Calculated properties

ScZr$_{2}$Au$_{6}$ (010) (No. 12), t$_{film}$ = 7.7 Å / r2SCAN+SOC (remark: doubtful: it includes the strain energy of another functional's geometry) / surface formation energy 1.0 J/m^2
CeTiGe (P4/nmm), (100) surface, 6.0 Å film / PBEsol / surface formation energy 1.6 J/m^2
Sc$_{3}$GeS$_{2}$ (11$\bar{2}$0) (No. 164), t$_{film}$ = 5.6 Å / HSE12+SOC (remark: doubtful: it includes the strain energy of another functional's geometry) / surface formation energy 1.3 J/m^2
PdNi$_{3}$In$_{6}$ (11$\bar{2}$0) (No. 156), t$_{film}$ = 4.4 Å / HSE06 (remark: doubtful: it includes the strain energy of another functional's geometry) / surface formation energy 1.0 J/m^2
MgZn$_{2}$O$_{3}$ (100) (No. 31), t$_{film}$ = 9.7 Å / AM05 (remark: doubtful: it includes the strain energy of another functional's geometry) / surface formation energy 1.3 J/m^2
V$_{5}$Ga$_{3}$ (100) (No. 119), t$_{film}$ = 3.6 Å / PET-OMAD-S (machine-learned potential) / surface formation energy 2.2 J/m^2
D022 VPd$_{3}$ (100) (No. 139), t$_{film}$ = 3.8 Å / BLYP (remark: not the ground state; doubtful) / surface formation energy 1.2 J/m^2
FeIr$_{2}$Ni (100) (No. 119), t$_{film}$ = 5.5 Å / HSE06 (remark: doubtful: it includes the strain energy of another functional's geometry) / surface formation energy 2.5 J/m^2
Sc$_{3}$AsTe$_{3}$ (010) (No. 11), t$_{film}$ = 9.9 Å / PBEsol / surface formation energy 0.8 J/m^2
Cu$_{8}$Sb (110) (No. 139), t$_{film}$ = 11.0 Å / r2SCAN+SOC / surface formation energy 1.8 J/m^2
Fr$_{2}$NiCl$_{6}$ (110) (No. 225), t$_{film}$ = 3.6 Å / HSE06 / surface formation energy 0.1 J/m^2
Sc$_{2}$SeS (11$\bar{2}$0) (No. 194), t$_{film}$ = 9.2 Å / HSE06 (remark: doubtful: it includes the strain energy of another functional's geometry) / surface formation energy 1.1 J/m^2
InMnF$_{3}$ (100) (No. 12), t$_{film}$ = 21.6 Å / r2SCAN (remark: not the ground state) / surface formation energy 0.2 J/m^2
Y4CoPd (C2/c), (001) surface, 5.1 Å film / r2SCAN / surface formation energy 1.0 J/m^2
Zn$_{4}$STe$_{3}$ (100) (No. 121), t$_{film}$ = 8.8 Å / r2SCAN / surface formation energy 0.7 J/m^2
Mg$_{2}$Hf$_{2}$Pt$_{3}$ (10$\bar{1}$1) (No. 166), t$_{film}$ = 7.8 Å / HSE06 (remark: doubtful: it includes the strain energy of another functional's geometry) / surface formation energy 1.8 J/m^2